Calculated properties

| crystal | symmetry | functional | magnetic moment per atom [Bohr magnetons per atom] |
|---|---|---|---|
| cinnabar-type HgSe | P3221 | HSE06+D3 | 0.00 |